Compound  Symmetry  Method  Remark  Result
Sn3AsSe6  P21/m  r2SCAN+rVV10  -  DOS(EF) 0.32 per eV per atom
potassium sulfite  P-3m1  DFT (r2SCAN)  -  zz component of the S electric-field-gradient tensor in its principal axis system -19.0 ×10²¹ V/m²; EFG asymmetry parameter η at the S site 0.00; magnitude of the S quadrupole coupling constant 31.9 MHz; highest pure quadrupole resonance frequency of sulfur 15.9 MHz; zz component of the O electric-field-gradient tensor in its principal axis system 11.9 ×10²¹ V/m²; EFG asymmetry parameter η at the O site 0.08
RbZnIn2Br5  I4/mcm  r2SCAN+rVV10 shifted to the HSE06 gap  -  theoretical absorption edge offset above Eg 0.02 eV; direct-transition absorption onset at α = 10 × 10⁴ cm⁻¹ 3.57 eV; linear absorption coefficient (direct transitions, 589 nm) 0.00 per μm; photovoltaic efficiency limit of a 0.5 μm film from direct optical transitions 7.5 %
Ba4SrPu3O12  Im-3m  DFT (r2SCAN)  -  V/N 17.2 Å3/atom
CrAlGe  Fdd2  DFT (r2SCAN)  -  optical dielectric constant (real part, 633 nm) 12; imaginary dielectric function ε2(633 nm) 18
C16H12CuN8  C2/c  r2SCAN+rVV10  -  V/N 10.8 Å3/atom
MnWF6  R-3  r2SCAN+U  elastically unstable  ρ 5.11 g/cm^3
RbTaTe3  P63/mmc  r2SCAN+rVV10  -  average partial charge on rubidium by Bader partitioning 0.82 e; average partial charge on tantalum by Bader partitioning 1.42 e; average partial charge on tellurium by Bader partitioning -0.75 e
C5H5CdIN6O  P21/c  r2SCAN+rVV10  -  CB effective mass mn* within the layers 6.1 mₑ; density-of-states mass of conduction electrons 8.8 mₑ; conduction band effective density of states Nc at 300 K 6.5e+20 per cm³; energy distance from the lowest conduction band to the next 0.00 eV; mh* 18 mₑ; in-plane hole effective mass 13 mₑ
BaPt2S4  P21/m  DFT (r2SCAN)  -  C44 16.2 GPa; C55 23.5 GPa; C66 32.1 GPa; C15 -10.1 GPa; C25 -13.0 GPa; C35 0.7 GPa
Ba2Zn(BO3)2  R-3m  DFT (r2SCAN)  -  energy above the convex hull 22 meV per atom; cohesive energy Ec 5.90 eV/atom; ρ 5.53 g/cm^3
YTa3C4  Cmmm  DFT (r2SCAN)  -  ε2^inter(3 eV) 12; ε2^inter(5 eV) 11
Sr2MgAl3Ge4  P-4m2  DFT (r2SCAN)  -  optical dielectric constant (real part, 633 nm) 12; imaginary dielectric function ε2(633 nm) 13
Ti4PtN2  Cmcm  DFT (r2SCAN)  -  ε2^inter(0.5 eV) 67; ε2^inter(0.75 eV) 49; ε2^inter(1 eV) 37; ε2^inter(1.25 eV) 30; ε2^inter(1.5 eV) 25; ε2^inter(2 eV) 19
Sr2MgCu  Amm2  DFT (r2SCAN)  -  zz component of the Mg electric-field-gradient tensor in its principal axis system -0.89 ×10²¹ V/m²; EFG asymmetry parameter η at the Mg site 0.99; magnitude of the Mg quadrupole coupling constant 4.27 MHz; highest pure quadrupole resonance frequency of magnesium 1.13 MHz; zz component of the Cu electric-field-gradient tensor in its principal axis system 1.14 ×10²¹ V/m²; EFG asymmetry parameter η at the Cu site 0.65
Y2TaRuSi2  P-4m2  DFT (r2SCAN)  -  magnitude of ms(Y) with SOC 0.16 μ_B
La6P3TeSe2  C2/m  r2SCAN+rVV10  -  mean energy of the filled tellurium 5s states measured from the Fermi level -11.93 eV; number of 5p electrons per tellurium atom in filled states 4.4; mean energy of the filled tellurium 5p states measured from the Fermi level -3.65 eV; number of 4p electrons per selenium atom in filled states 4.6; mean energy of the filled selenium 4p states measured from the Fermi level -4.00 eV
Sr2Pd3CuSi2  P3m1  DFT (r2SCAN)  -  shortest Pd–Si distance 2.48 Å; shortest Cu–Si distance 2.49 Å; shortest Sr–Cu distance 3.05 Å; shortest Sr–Pd distance 3.06 Å
ordered CdTe0.25Se0.25S0.5  I-42m  r2SCAN+rVV10  -  ratio of bulk modulus to shear modulus 3.74; speed of sound (longitudinal) 3.73 km/s; transverse elastic wave velocity vt 1.66 km/s; average sound velocity 1.87 km/s; Debye temperature θD 183 K; lower limit of lattice thermal conductivity 0.42 W/(m K)
InBS2  R-3m  r2SCAN + spin-orbit coupling  -  r2SCAN band gap with spin-orbit coupling 1.86 eV
Y3Fe2Co7  R-3m  DFT (r2SCAN)  -  net magnetization 0.93 T; spin polarization at the Fermi level -34 %
Eu2MgMoO6  C2/m  DFT (r2SCAN)  -  shortest Mo–O distance 1.94 Å; shortest Mg–O distance 2.04 Å; shortest Eu–O distance 2.41 Å
Ca2Pd4Sn3Sb  P-4m2  DFT (r2SCAN)  -  spectral reflectance R(λ) at 450 nm 37 %; spectral reflectance R(λ) at 550 nm 63 %; spectral reflectance R(λ) at 633 nm 68 %; spectral reflectance R(λ) at 650 nm 69 %
Heusler LaAu2In  -  DFT (r2SCAN)  metallic, and in good metals electrons carry most of the heat  ratio of bulk modulus to shear modulus 7.57; speed of sound (longitudinal) 2.92 km/s; transverse elastic wave velocity vt 0.98 km/s; average sound velocity 1.11 km/s; Debye temperature θD 116 K; lower limit of lattice thermal conductivity 0.33 W/(m K)
RbMgMnBr5  C2/c  r2SCAN+U+rVV10  -  largest sphere-integrated spin magnetisation 4.43 μ_B
MoRu2Zn  P4/mmm  DFT (r2SCAN)  -  number of 4d electrons per molybdenum atom in filled states 5.0; mean energy of the filled molybdenum 4d states measured from the Fermi level -3.64 eV; number of 4d electrons per ruthenium atom in filled states 7.4; mean energy of the filled ruthenium 4d states measured from the Fermi level -2.85 eV; number of 3d electrons per zinc atom in filled states 10; mean energy of the filled zinc 3d states measured from the Fermi level -7.25 eV
Pu2AsO2  P-3m1  DFT (r2SCAN)  -  number of 4p electrons per arsenic atom in filled states 3.5; mean energy of the filled arsenic 4p states measured from the Fermi level -1.91 eV; number of 2p electrons per oxygen atom in filled states 4.7; mean energy of the filled oxygen 2p states measured from the Fermi level -4.81 eV
Nb3W2Mo2  R-3m  DFT (r2SCAN)  -  unscreened Drude plasma energy 6.97 eV; minimum Drude plasma frequency over polarization directions 6.68 eV; lowest plasmon energy 10.92 eV; −Re(ε)/Im(ε) at a wavelength of 633 nm 0.17; solar absorptance at zero transmittance 33 %; light transmittance τv of a 10 nm layer 18 %
Sr3Bi2F  Pnma  r2SCAN+rVV10  -  average QTAIM atomic volume of Sr 21.1 Å3; average QTAIM atomic volume of Bi 57.9 Å3; average QTAIM atomic volume of F 16.0 Å3
NaTlCuCl6  C2  r2SCAN+rVV10  -  E_form -1.15 eV/atom
CaLaRhPt  Amm2  DFT (r2SCAN)  -  ρλ along the worst axis 144 ×10⁻¹⁶ Ω m²
CaHfBi2  R3m  r2SCAN+rVV10  -  ρλ along the worst axis 48.3 ×10⁻¹⁶ Ω m²